Mo (molybdenum) [Im-3m], Cr randomly substituted for Mo, 25.0 per 100 host sites, ferromagnetic initial configuration by PBEsol (remark: from only two cells) -> approx. Mo share of PDOS(EF) 62 %, approx. Cr share of PDOS(EF) 38 %